Simulation summary

Task: estimate the r²SCAN result for tetragonal yttrium manganese copper germanide YMnCuGe2 (space group I-4m2, #119).
Answer: yttrium electric field gradient (V_zz) 0.31 ×10²¹ V/m², Y-site field-gradient asymmetry parameter 0.00, manganese electric field gradient (V_zz) -1.86 ×10²¹ V/m², Mn-site field-gradient asymmetry parameter 0.00, absolute value of eQV_zz/h at the manganese nucleus 14.9 MHz and highest Mn NQR frequency 4.46 MHz

Q: What does r2SCAN+rVV10 give for monoclinic La6Sb2As3Te (space group C2/m, #12)?
A: The antimony electric field gradient (V_zz) is 0.65 ×10²¹ V/m², the Sb-site field-gradient asymmetry parameter is 0.22, the absolute value of eQV_zz/h at the antimony nucleus is 8.50 MHz, the highest Sb NQR frequency is 2.52 MHz, the tellurium electric field gradient (V_zz) is -2.29 ×10²¹ V/m² and the Te-site field-gradient asymmetry parameter is 0.46.

Q: What does r²SCAN give for Y4Co2In5 (space group P2/m)?
A: The cobalt electric field gradient (V_zz) is 4.38 ×10²¹ V/m², the Co-site field-gradient asymmetry parameter is 0.79, the absolute value of eQV_zz/h at the cobalt nucleus is 44.4 MHz and the highest Co NQR frequency is 8.89 MHz.

Task: estimate the r²SCAN result for tetragonal RuCaAsF (space group P4/nmm, #129).
Answer: calcium electric field gradient (V_zz) -0.03 ×10²¹ V/m², ruthenium electric field gradient (V_zz) 4.70 ×10²¹ V/m², Ru-site field-gradient asymmetry parameter 0.00, absolute value of eQV_zz/h at the ruthenium nucleus 52.2 MHz, highest Ru NQR frequency 15.7 MHz and arsenic electric field gradient (V_zz) -6.61 ×10²¹ V/m²

Q: What does r²SCAN give for hexagonal intermetallic MoRu3 (space group P63/mmc, #194)?
A: The molybdenum electric field gradient (V_zz) is -3.32 ×10²¹ V/m², the Mo-site field-gradient asymmetry parameter is 0.00, the absolute value of eQV_zz/h at the molybdenum nucleus is 1.77 MHz, the highest Mo NQR frequency is 0.530 MHz, the ruthenium electric field gradient (V_zz) is -1.89 ×10²¹ V/m² and the Ru-site field-gradient asymmetry parameter is 0.27.

Task: estimate the r2SCAN+rVV10 result for trigonal barium chromium titanium selenide Ba2CrTiSe6 (space group P-3m1, #164).
Answer: selenium electric field gradient (V_zz) 7.94 ×10²¹ V/m² and Se-site field-gradient asymmetry parameter 0.55

Task: estimate the r²SCAN result for monoclinic intermetallic NbPd6Pt2 (space group C2/m, #12).
Answer: niobium electric field gradient (V_zz) 3.02 ×10²¹ V/m², Nb-site field-gradient asymmetry parameter 0.43, absolute value of eQV_zz/h at the niobium nucleus 23.3 MHz and highest Nb NQR frequency 3.83 MHz

Task: estimate the r²SCAN result for cubic calcium cerium rhenium hydride CaCeReH6 (space group F-43m, #216).
Answer: calcium electric field gradient (V_zz) 0.00 ×10²¹ V/m², cerium electric field gradient (V_zz) 0.00 ×10²¹ V/m², rhenium electric field gradient (V_zz) 0.00 ×10²¹ V/m², hydrogen electric field gradient (V_zz) 0.86 ×10²¹ V/m², H-site field-gradient asymmetry parameter 0.14 and absolute value of eQV_zz/h at the hydrogen nucleus 0.060 MHz

Q: What does r2SCAN+rVV10 give for cubic N2H8NbCl6 (space group Fm-3m, #225)?
A: The nitrogen electric field gradient (V_zz) is -0.06 ×10²¹ V/m², the N-site field-gradient asymmetry parameter is 0.00, the absolute value of eQV_zz/h at the nitrogen nucleus is 0.030 MHz, the highest N NQR frequency is 0.022 MHz, the hydrogen electric field gradient (V_zz) is 3.10 ×10²¹ V/m² and the H-site field-gradient asymmetry parameter is 0.00.

Q: What does r²SCAN give for Sc2Pd6Pt (space group Fmmm)?
A: The scandium electric field gradient (V_zz) is 0.72 ×10²¹ V/m², the Sc-site field-gradient asymmetry parameter is 0.95, the absolute value of eQV_zz/h at the scandium nucleus is 3.83 MHz and the highest Sc NQR frequency is 0.740 MHz.

Task: estimate the r²SCAN result for La2YAl (space group P4mm).
Answer: yttrium electric field gradient (V_zz) 2.90 ×10²¹ V/m², Y-site field-gradient asymmetry parameter 0.00, aluminum electric field gradient (V_zz) -1.33 ×10²¹ V/m², Al-site field-gradient asymmetry parameter 0.00, absolute value of eQV_zz/h at the aluminum nucleus 4.70 MHz and highest Al NQR frequency 1.41 MHz

Task: estimate the r²SCAN result for Ac3Re2O10 (space group C2/m).
Answer: rhenium electric field gradient (V_zz) 16.4 ×10²¹ V/m², Re-site field-gradient asymmetry parameter 0.02, absolute value of eQV_zz/h at the rhenium nucleus 771 MHz and highest Re NQR frequency 231 MHz